{"compound": "zinc-blende Si₀.₅Ge₀.₅", "system": "Cr substituting for Si (Cr_Si), an ordered alloy, charge -1, spin 3/2, about C3v symmetry, nucleus: Cr with 4 Ge at 2.45 to 2.46 Å, part of the defect and with the most spin", "method": "PBEsol on HSE06 geometries", "remark": "may be spin-contaminated", "Voronoi atomic spin population ρ [electrons]": 3.048}
{"compound": "reaction Ni(dmap)* → Ni* + dmap* on Al/Ni-terminated NiAl(110) precovered with 5.3 Al(CH3) per nm²", "system": "0.94 nm² cell, dmap: 1-dimethylamino-2-propoxide", "method": "harmonic transition-state theory on RPBE//rev-vdW-DF2", "remark": "an adsorbed state may be short-lived; the saddle has no imaginary mode on a rigid slab; a lower path may have been missed; DFT didn't follow the whole path", "log10 of the site-normalized backward rate constant in s⁻¹ at unit coverages, 300 °C": -2.1}
{"compound": "c-BN", "system": "Be–C defect pair (Be_B–C_N), charge -1, spin 1/2, about C3v symmetry, nucleus: B with 4 N at 1.53 to 1.58 Å, 4.08 Å from the atom with the most spin, mean of 3 alike", "method": "DD-PBE0 on HSE06 geometries", "a_iso(¹¹B) [MHz]": 3.70, "axial part b of the boron-11 hyperfine tensor (where A∥ = a + 2b) [MHz]": 0.96, "¹¹B quadrupolar coupling constant CQ [MHz]": -0.42, "Voronoi atomic spin population ρ [electrons]": 0.005}
{"compound": "zinc blende AlN with Be on 25% of the cation sites and Sn on 25% of the cation sites", "system": "stress-free, one quasi-random Al24Be12Sn12N48 cell", "method": "r2SCAN+rVV10", "remark": "not checked against measurements", "a-axis length [Å]": 4.416}
{"compound": "PH₃ adsorbed on TiN(111) terminated by a complete F layer on the sites of the next N layer", "system": "coverage 1.08 × 10¹⁴ cm⁻², molecular state", "method": "r2SCAN+rVV10", "remark": "an idealized termination", "closest nonbonded contact between adsorbate P and surface F [Å]": 3.08, "largest change in P–H bond distance upon adsorption [Å]": 0.001}
{"compound": "bare Rh(111) facet", "system": "reaction CCTBA → CO* + C11H10Co2O5* (dissociative adsorption), 0.99 nm² supercell", "method": "r2SCAN+rVV10", "remark": "r2SCAN+rVV10's magnetism here may be an artefact", "Bader net atomic charge on the reacting Rh atom, transition state [e]": 0.07, "Bader net atomic charge on the reacting Co atom, transition state [e]": 0.63, "Bader net atomic charge on the reacting C atom, transition state [e]": 0.63}
{"compound": "breakdown of CHCCH already adsorbed on iridium (100) into CHC* and CH*", "method": "harmonic transition-state theory on RPBE//rev-vdW-DF2", "log10 of the forward rate coefficient in s⁻¹ at 200 °C": 2.7, "log10 of the forward rate coefficient in s⁻¹ at 300 °C": 4.5, "log10 of the forward rate coefficient in s⁻¹ at 400 °C": 5.8, "log10 of the site-normalized backward rate constant in s⁻¹ at unit coverages, 300 °C": -2.9}
{"compound": "antiparallel bilayer in AbC BaC stacking made of CdI₂-type ZnBr₂ lying on ZrSe₂", "system": "stacking listed bottom to top, anions in uppercase, layers strained to a common in-plane lattice constant", "method": "LDA", "remark": "not checked against measurements; rough, as the gap is nearly or fully closed", "VB edge position relative to E_vac on the upper side [eV]": -5.521, "conduction band edge Ec relative to the vacuum level on the upper side [eV]": -5.378}
{"compound": "sinoite (Si₂N₂O)", "system": "vanadium substituting for Si, overall spin moment 1 μB when the defect charge is 0, 2 μB when it is -1", "method": "r2SCAN", "remark": "such values missed their lab check", "E(q = 0, Req of q = -1) − E(q = 0, Req of q = 0) [eV]": 0.86, "Huang–Rhys factor on the q = 0 potential energy surface, starting from the q = -1 structure": 14, "effective phonon energy ħΩ in charge state 0, along the 0/-1 configuration coordinate [meV]": 52, "E(q = -1, Req of q = 0) − E(q = -1, Req of q = -1) [eV]": 0.87, "Huang–Rhys factor on the q = -1 potential energy surface, starting from the q = 0 structure": 14, "effective phonon energy ħΩ in charge state -1, along the 0/-1 configuration coordinate [meV]": 51}
{"compound": "BP", "space_group": "F-43m", "system": "P on B's site at the B core of the 30° Shockley partial, Burgers vector 1/6⟨112⟩, line along ⟨110⟩, glide plane (111), core structure: glide set, with its core atoms paired along the line, one defect per 12.8 Å of line", "method": "r2SCAN", "remark": "not checked against measurements", "charge transition level ε(+2/+1) in the bulk, relative to the VBM [eV]": 0.80, "charge transition level ε(+1/0) in the bulk, relative to the VBM [eV]": 1.17}
{"compound": "ZrN", "space_group": "Fm-3m", "system": "in uniaxial strain normal to (110), lateral lattice held", "method": "r2SCAN", "remark": "past the first instability in r2SCAN", "Cauchy stress at 36% tensile strain [GPa]": 46.8}
{"compound": "a-HfO₂ on a-In₃GaZn₂O₈", "system": "Zn atom (bonded to 3 O at 1.81 to 1.94 Å; 2.4 Å from the defect's centre; 1.7 Å into the amorphous In3GaZn2O8 from the interface) at an O vacancy (charge +2; 0.1 Å into the amorphous HfO2 from the interface) in a stack", "method": "PBEsol ΔSCF on HSE06 geometries", "remark": "atoms' shifts narrowly missed their lab check; one small model of the interface; includes a wider rearrangement of the stack; atoms move off their sites", "core-level shift (CLS) of Zn 2p from its mean binding energy inside the pristine (defect-free) amorphous In₃GaZn₂O₈ [eV]": 0.99, "initial-state Zn 2p CLS vs. the mean line of the defect-free a-In₃GaZn₂O₈ interior [eV]": 1.15, "core-hole screening part of the zinc 2p XPS peak shift from the mean position inside the defect-free amorphous In₃GaZn₂O₈ layer [eV]": -0.16}